Calculated properties

At the rev-vdW-DF2 level, an ordered monolayer of the alkyne C12H5F17 (R-C≡CH → RCC* + ½ H2, R = 1H,1H,2H,2H-perfluorodecyl) on (111) face of bare iridium (2.62 molecules per square nanometre, with 1 in the computational cell) (remark: this kind of calculation missed its lab check; such tilts were far too large) shows a polar angle of the tail axis measured from the substrate normal of 50 deg. According to rev-vdW-DF2, an ordered monolayer of the phosphonic acid C11H25O4P (R-PO(OH)2 → RPO3H* + ½ H2, R = 11-hydroxyundecyl) on (111) face of bare nickel (3.21 molecules per square nanometre, with 1 in the computational cell) (remark: this kind of calculation missed its lab check; such tilts were far too large) has a polar angle of the tail axis measured from the substrate normal of 57 deg.